Calculated properties

r2SCAN+SOC run on La8SbP3Te4 in R-3m, V_Te⁰ (site 2 of 2), supercell of 32 atoms finished: DOS within ~0.4 eV of E_F = 0.516 states/eV per atom
GGA-PBEsol run on cerium iridium aluminum hydride (CeIrAlH2) in P63/mmc, N_H, 1 out of 12 finished: length of lattice vector a = 4.335 Å, lattice parameter c = 8.132 Å, mean distance between the dopant and the closest atom = 1.938 Å, volume change per atom = 1.144 %
HSE run on magnesium platinum palladium germanide (MgPtPdGe) in F-43m, (110) slab, 6.6 Å thick layer (remark: doubtful) finished: DOS within ~0.2 eV of E_F = 0.314 states/eV per atom
r²SCAN run on TaH2 (tantalum dihydride) in Fm-3m, (111) slab, 20.8 Å thick layer finished: geometric slab thickness excluding atomic radii = 19.74 Å, shortest nearest-neighbor distance = 1.869 Å